When the ligand transfer F* + NbCl5 → Cl* + NbFCl4, which hands Cl to a top Al atom (originally bonded to 5 F) on fivefold-coordinated site on the α-AlF₃ (011̄2) surface (surface area of 1.92 nm² per cell) is calculated with r2SCAN+rVV10 (remark: the ligand ends on another atom), the Cl-Al distance after reaction between the atoms meant to be bonded is 3.80 angstrom.